MoCoNi2Si5 in Imm2, #44, (100) facet, 3.8 Å thick film; r2SCAN; average nearest-neighbor distance ⟨d_NN⟩ 2.257 Å; extent of the slab's atomic coordinates along the surface normal 2.692 Å; shortest interatomic contact 2.191 Å
Ca2YAu3 in Cmmm, #65; PET-OMAD-S (machine-learned potential); K_0 63 GPa
SrCu2Se2 in P-3m1, #164, (11-20) facet, 6.2 Å thick film; PBEsol; electron affinity (EA) 2.67 eV
Mg2SiO4 in Fd-3m, Cu substituting for Si, 1 in 8; PBEsol; energy of substitution 9.83 eV
Mo6BiSe8 in R-3; OFR2; DOS within ~0.4 eV of E_F 0.401 states/eV per atom
MgLa2ZrO6 in P21/c; r²SCAN+D3(BJ) (remark: doubtful); directionally averaged hole effective mass (harmonic mean) 1.821 m_e
Sc6MnAs2 in P-62m, #189, (10-10) facet, 18.7 Å thick film; LDA (remark: doubtful: it includes the strain energy of another functional's geometry); γ_surf 1.25 J/m2
Ba4Mg3Ag in P4/mmm, (110) surface, 11.9 Å film; r2SCAN; electron work function 2.42 eV